Computed values

gaseous ZnEt(OtBu), name: (tert-butoxo)(ethyl)zinc by binary-encounter-Bethe (BEB) theory on Hartree-Fock orbitals with an ωB97M-V threshold (remark: not checked against measurements) → σ$_{ion}$ (total, electron impact, 10 eV) 0.107 Å²
gaseous InMe3(NH3), name: amminetrimethylindium by binary-encounter-Bethe (BEB) theory on G0W0 levels//ωB97X-D3(BJ) (remark: not checked against measurements) → σ$_{ion}$ (total, electron impact, 10 eV) 0.506 Å², σ$_{ion}$ (total, electron impact, 12 eV) 1.34 Å², σ$_{ion}$ (total, electron impact, 15 eV) 3.51 Å², σ$_{ion}$ (total, electron impact, 20 eV) 7.49 Å², σ$_{ion}$ (total, electron impact, 30 eV) 13.2 Å², σ$_{ion}$ (total, electron impact, 50 eV) 17.7 Å²